DFT results

decomposition of adsorbed Ti(NH₂)(HI)I₂ to adsorbed Ti(NH₂)I₂ and adsorbed HI on N/Ti-terminated TiN(100)
functional: rev-vdW-DF2
remark: this method puts whole depositions too far uphill; a bond is so stretched that an adsorbate may be little more than its pieces
ΔE_rxn (species adsorbed separately): 0.11 eV

the reaction HBr* → Br* + H* on Si/Ti-terminated C54-TiSi2(131) (axes a < b < c)
functional: harmonic transition-state theory on rev-vdW-DF2
remark: this method missed its lab check on barriers; the saddle is mainly another motion than the bond's breaking
log10 k_fwd (s⁻¹) at 200 °C: 12.9
log10 k_fwd (s⁻¹) at 300 °C: 12.9
log10 k_fwd (s⁻¹) at 400 °C: 12.9
log₁₀(k_−1/s⁻¹), reverse step, per site with θ = 1 for each reacting adsorbate, T = 300 °C: -4.9
log10 of the reaction probability per incident gas molecule at 300 °C: -0.2

Ga in place of one Ta atom 4.2 Å below the Si-terminated TaSi2(10-12) surface
functional: BEEF-vdW on rescaled rev-vdW-DF2 geometries
remark: the same calculation in rev-vdW-DF2 missed its lab check on pure metals
E_form(Ga_Ta) with respect to GaH₃(g) − 3/2 H₂(g) and solid Ta: 2.68 eV

the third transition state in the aqueous cleavage of the Si-O bond of Si(OSiH3)(OH)2-OSiH3 (a cluster model of SiO2) by HF with HCl, 3 further explicit waters, etchant at 1 mol/L, its parts already together, associative path; at this point: H transfer
functional: B3LYP-D4/C-PCM
r(Si–O_leaving): 1.862 Å
imaginary frequency magnitude: 449 cm^-1

dissociation of adsorbed NH₂N into adsorbed NHN and H on Mo(321)
functional: optB88-vdW//rev-vdW-DF2
remark: the same calculation in rev-vdW-DF2 missed its lab check
activation energy from the adsorbed reactant: 1.08 eV

aqueous complexation reaction [Pd(H₂O)₄]2+ + C₃H₄N₂ = [Pd(C₃H₄N₂)(H₂O)₃]2+ + H₂O, ligand, in any protonation state: imidazole
functional: LC-ωPBE-D3(BJ)/SMD//B3LYP-D4 with no outer waters
remark: the same calculation in ωB97M-V/SMD missed its lab check; the method's mean absolute error on like measurements is 8.8 log units
log stability constant (log₁₀ K) at 25 °C: 14.7

reaction CH₃NHC(a) → CH₃NC(a) + H(a) on δ-Ni₂Si(100), Ni termination, b < a < c axis convention
functional: harmonic transition-state theory on rev-vdW-DF2
remark: this method missed its lab check on barriers
log10 k_fwd (s⁻¹) at 200 °C: 4.4
log10 k_fwd (s⁻¹) at 300 °C: 6.1
log10 k_fwd (s⁻¹) at 400 °C: 7.3
log₁₀(k_−1/s⁻¹), reverse step, per site with θ = 1 for each reacting adsorbate, T = 300 °C: 1.6

non-crystalline In–Ga–Zn oxide with [In]:[Ga]:[Zn] = 1:2:1, O atom (bonded to 1 In and 2 Ga; 2.92 Å from the defect) at an O vacancy (charge 0; the missing O was bonded to 1 In, 2 Ga and 1 Zn; nearest metals Ga at 1.6 Å, In at 1.6 Å, Zn at 1.9 Å, Ga at 3.2 Å and Ga at 3.2 Å)
functional: r2SCAN
remark: such values missed their lab check; a learned potential made the glass; includes a lasting rearrangement of the glass
¹⁷O quadrupole coupling C_Q (eQV_zz/h): 5.25 MHz
quadrupole asymmetry parameter η: 0.69